Simulation summary

Calculations on the reaction O-MoCl4* + H2O2 → O-MoCl3(OOH)* + HCl (co-reactant's ligand exchange; following O-H* + MoCl5 → O-MoCl4* + HCl; the grafted Mo is bonded to one O of the surface) on α-cristobalite SiO2(101) with 4.9 single Si-OH groups per nm² (1.63 nm² cell) with HSE06-D3(BJ)//r2SCAN+rVV10 (remark: not checked against measurements) yield an adsorption energy before reaction, E(adsorbed) − E(separated) of -0.94 eV and a reaction energy ΔE, separated reactants → separated products, at the most favorable site found of -0.21 eV.